DFT results

Calculations on the reaction Ru(C2H5)Cp(CO)2* → Ru(C2H5)(CO)2* + (Cp)* on Ru(10-15) precovered with 1.8 (Cp) per nm² (slab area 1.69 × 10⁻¹⁴ cm² per cell) with r2SCAN+rVV10//rev-vdW-DF2 (remark: the same calculation in rev-vdW-DF2 missed its lab check on clean surfaces' barriers; the barrier may be far too high, as the path may not begin at the reactant's lowest pose; DFT didn't follow the whole path; it binds differently on the clean surface; the clean surface's value is doubtful) yield an energy of the transition state less that on the clean surface, both relative to the gas of 0.92 eV. With rev-vdW-DF2, we obtain for the reaction N2H4* + Cl* → NH2NH* + HCl* on Mo(321) precovered with 7.2 Cl per nm² (1.11 nm² cell) (remark: this method missed its lab check on clean surfaces' barriers; the barrier may be too high, as the path starts above the reactants' lowest state; it binds differently on the clean surface; the clean surface's value is doubtful) an energy of the transition state less that on the clean surface, both relative to the gas of 0.55 eV. Calculations on the reaction NH3* → NH2* + H* on Ir(111) precovered with 2.5 Me-amd per nm² (1.61 nm² cell, Me-amd: N,N'-dimethylacetamidinate) with r2SCAN+rVV10//rev-vdW-DF2 (remark: the same calculation in rev-vdW-DF2 missed its lab check on clean surfaces' barriers; the clean surface's cell may differ in width) yield an energy of the transition state less that on the clean surface, both relative to the gas of 0.25 eV.